Simulation summary

LaMnGa2 [P4/mmm]
functional: PBEsol
calculated density: 7.353 g/cc
average nearest-neighbor distance: 2.772 Å
a-axis length: 3.284 Å
c-axis lattice parameter: 6.980 Å
mean Ga-site bond distance (CN = 5): 2.656 Å